DFT results

| Crystal | Symmetry | System | Method | Remark | Result |
|---|---|---|---|---|---|
| Pt7Ni | Fm-3m | +2% biaxial strain in the (001) plane | MEAM (force field) | - | lowest zone-center optical phonon frequency (negative if imaginary) 76.64 cm^-1 |
| orthorhombic CdHg₄SSe₄ | Imm2, orthorhombic | - | GGA-PBEsol | - | bulk modulus B 53 GPa |
| tetragonal Fe₂Ni₃Pt | P4/mmm, tetragonal | - | r²SCAN | - | volume 11.9 Å³ per atom |
| GeSi7 | P-4m2 | - | PET-OMAD-S (machine-learned potential) | - | volume 20.3 Å³ per atom |
| monoclinic SScSeY | Cm, monoclinic | - | rMS-RPBEl | - | D(E) averaged from about 0.4 eV below to about 0.4 eV above EF 0.303 states/eV per atom |
| rhombohedral La₂MgO₆Zr | R3̄, rhombohedral | using the MgLa₂TiO₆ cell parameters | HSE06+BSE | doubtful | binding energy Eb of the lowest-energy direct exciton 0.659 eV; first bright exciton energy EX 5.702 eV; refractive index at 589 nm including excitonic effects 2.176 |
| tetragonal CuIr₂Zn | P4mm, tetragonal | uniaxially strained by -0.75% along [100] | GGA-PBEsol | - | D(E) averaged from about 0.2 eV below to about 0.2 eV above EF 0.692 states/eV per atom; ⟨vF⟩ 3.668 10⁵ m/s; energy difference ΔE with respect to the unstrained lattice 0.566 meV/atom; uniaxial stress σ (positive in tension) -2.150 GPa |
| orthorhombic Si₆TaV₂ | C222, orthorhombic | using the TaNb₂Si₆ cell parameters | r²SCAN | - | λep 0.441; mean free path of electrons at 300 K 4.252 nm |
| LaBiO4 | I41/a | - | DD-r2SCANH | - | theoretical minimum direct energy gap 3.338 eV |
| tetragonal AuZr | P4/nmm, tetragonal | - | r²SCAN | - | bulk resistivity at room temperature 15.8 μΩ cm |
| monoclinic CaHfNa₂Te₄ | P2/m, monoclinic | pressurized to 4 GPa | GGA-PBEsol | - | volume 26.7 Å³ per atom |
| TaMoW3 | I4mm | - | GGA-PBEsol | - | c33 492.7 GPa; c44 127.7 GPa; isotropically averaged Drude plasma energy 6.288 eV; Drude plasma frequency for light polarized in the basal plane 6.435 eV; (ρλ)_avg over directions 11.23 10⁻¹⁶ Ω m²; resistivity–mean free path product in the basal plane 10.74 10⁻¹⁶ Ω m² |
| Ba2MnZn2As2O2 | I4/mmm | +0.5% biaxial strain in the (001) plane | AM05 | - | theoretical energy gap 0.00 eV |
| tetragonal AlCr₂Mn₃ | P4/mmm, tetragonal | +3% (001) biaxial strain | MACE-MPA-0 (machine-learned potential) | - | volume 12.3 Å³ per atom |
| cubic InIrZnZr | F4̄3m, cubic | uniaxially strained by -1% along [110] | optB88-vdW | - | theoretical energy gap 0.00 eV |
| hexagonal VZr₂ | P6/mmm, hexagonal | - | HSE | - | net magnetization 0.38 μB/atom |
| monoclinic MgSe₂Te₂Zn₃ | Cm, monoclinic | - | MS0 | - | effective mass of electrons 0.16 mₑ |
| CsCo2P2 | I4/mmm | - | GAM | - | ΔEf -0.31 eV per atom |
| monoclinic HfMgN₄Sc₂ | P2/m, monoclinic | - | PET-OMAD-S (machine-learned potential) | - | bulk modulus B 197 GPa |
| orthorhombic Br₂CdCl₂Li₂ | Cmmm, orthorhombic | - | PBE0 | - | volume 23.0 Å³ per atom |
| monoclinic Ag₂CsKO₄ | C2, monoclinic | -2% (001) biaxial strain | r2SCAN+D3(BJ) | - | volume 21.4 Å³ per atom |
| orthorhombic Ba₃S₄Sn | Pmm2, orthorhombic | pressurized to 2 GPa | HSE | - | theoretical energy gap 1.23 eV |
| trigonal Ge₆SSe₄Te | P3m1, trigonal | - | DFT-LDA | - | volume 21.8 Å³ per atom |
| tetragonal BaP₂Pd₂ | P4/mmm, tetragonal | using the CaPd₂P₂ cell parameters | GGA-PBEsol | - | bulk resistivity at room temperature 33.4 μΩ cm |
| Y3Pd2Ga | P4/mmm | - | rVV10 | doubtful: it includes the strain energy of another functional's geometry | ΔEf -0.79 eV per atom |
| hexagonal CCaCsFO₃ | P6̄m2, hexagonal | - | r²SCAN | - | static dielectric constant 8.8 |
| monoclinic Al₂As₂GaP | Cm, monoclinic | - | mTASK | doubtful | effective mass of electrons 0.33 mₑ |
| Zn3Mg3Se5Te | P3m1 | - | PET-OMAD-S (machine-learned potential) | - | bulk modulus B 50 GPa |
| Li2ScTlS2Se2 | P1 | -2.25% uniaxial strain along [010] | evGW0@r2SCAN | - | theoretical energy gap 3.28 eV |
| cubic MoV₂W | Fm3̄m, cubic | pressurized to 6 GPa | PET-MAD-S 1.6 (machine-learned potential) | without LO-TO splitting | highest-frequency Γ mode without LO–TO splitting 275 cm^-1 |
| hexagonal AuCaGe | P6̄m2, hexagonal | using the BaAuGe cell parameters | PBEsol+SOC | - | D(E) averaged from about 0.2 eV below to about 0.2 eV above EF 0.487 states/eV per atom |
| FeCd2Ag | P4/mmm | +2% biaxial strain in the (001) plane | r²SCAN | - | volume 17.5 Å³ per atom |